Compound & System & Theory & Remark & Shortest P-Ru distance from the solute [Å] & Shortest P-Si distance from the solute [Å] & Shortest P-Ti distance from the solute [Å] & Bader charge of the P solute [e] & Voronoi volume of the P solute [Å³] \\
\hline
P_Ti at the coincidence-site interface between C54 TiSi₂(001) and Ru(0001) & most stable site, one solute atom per 0.79 nm², matched at 1:3 surface cells, rotated by 29.9°, Ru strained by 2% and 1.4%, with a the shortest axis and c the longest & DFT-r2SCAN & an idealized interface, with no sites tried inside the Ru & 2.32 & 2.52 & 2.77 & -0.48 & 13.7 \\